1. SnRhSbO6 (P4_2nm): DFT (r2SCAN) distance to the next valence band 0.00 eV
2. HfBa3S5 (I4/mcm): r2SCAN+rVV10 distance to the next valence band 0.10 eV
3. BiDyTl2Se4 (P2/m): r2SCAN+rVV10 distance to the next valence band 1.05 eV
4. Ba2CN2Cl2 (C2/m): r2SCAN+rVV10 distance to the next valence band 0.00 eV
5. C12H10ClF3O3 (P-1): r2SCAN+rVV10 distance to the next valence band 0.03 eV
6. Al2LiKCl8 (R-3): r2SCAN+rVV10 distance to the next valence band 0.00 eV
7. Cs2BrClF8 (Immm): DFT (r2SCAN) distance to the next valence band 0.41 eV
8. CdK2CsBr5 (I4/mcm): r2SCAN+rVV10 distance to the next valence band 0.07 eV
9. SnNaBrF2 (P2_1/m): DFT (r2SCAN) distance to the next valence band 0.49 eV
10. LaVO2(IO3)4·H2O (P2_1): DFT (r2SCAN) distance to the next valence band 0.00 eV
11. LiZn2InS4 (I-42m): DFT (r2SCAN) distance to the next valence band 0.00 eV
12. CdAgYF6 (P4_2nm): DFT (r2SCAN) distance to the next valence band 0.00 eV
13. RaPbB2O6 (R-3): DFT (r2SCAN) distance to the next valence band 0.08 eV
14. C13H14N2O2S (P2_1): r2SCAN+rVV10 distance to the next valence band 0.17 eV
15. NbMg2N3 (C2/c): DFT (r2SCAN) distance to the next valence band 0.39 eV
16. SnMgK2S4 (I-4): r2SCAN+rVV10 distance to the next valence band 0.32 eV
17. Cs2GeI2Br4 (I4/mmm): r2SCAN+rVV10 distance to the next valence band 0.00 eV
18. Er2Se3O9 (P-1): DFT (r2SCAN) distance to the next valence band 0.04 eV
19. AgYSrSe3 (P2_1/m): r2SCAN+rVV10 distance to the next valence band 0.23 eV
20. K3IBr2 (P-3m1): r2SCAN+rVV10 distance to the next valence band 0.00 eV
21. PaNaRb2Se4 (P2/m): r2SCAN+rVV10 distance to the next valence band 0.16 eV
22. Bi2SbS4Br (C2/m): r2SCAN+rVV10 distance to the next valence band 1.02 eV
23. KRbSiTeS2 (C2/m): r2SCAN+rVV10 distance to the next valence band 0.00 eV
24. Tl2SnP2O8 (P-3): DFT (r2SCAN) distance to the next valence band 0.00 eV
25. Sr2P7Br (P2_1/m): DFT (r2SCAN) distance to the next valence band 0.03 eV
26. C7H12O4 (P-1): r2SCAN+rVV10 distance to the next valence band 0.00 eV
27. ZrTb2K2Se6 (C2/m): r2SCAN+rVV10 distance to the next valence band 0.01 eV
28. BaSi6N8 (Imm2): DFT (r2SCAN) distance to the next valence band 0.43 eV
29. monoclinic ZnSiO3 pyroxene: DFT (r2SCAN) distance to the next valence band 0.00 eV
30. InGeO3 (C2/c): DFT (r2SCAN) distance to the next valence band 0.53 eV
31. BiPmK2Se4 (P2/m): r2SCAN+rVV10 distance to the next valence band 0.20 eV
32. K3BAs2 (C2/c): r2SCAN+rVV10 distance to the next valence band 0.01 eV